First-principles data

| Compound | Space group | System | Functional | Unit-cell edge length a [Å] | Unit cell dimension b [Å] | Lattice constant c [Å] | Theoretical density [g/cm^3] | Mean nearest-neighbour distance [Å] | Shortest center-to-vertex distance in the In coordination polyhedron [Å] |
|---|---|---|---|---|---|---|---|---|---|
| InGaP2 | Cm | -1% biaxial strain in the (001) plane | PBEsol | 13.13 | 3.950 | 11.43 | 4.580 | 2.390 | 2.499 |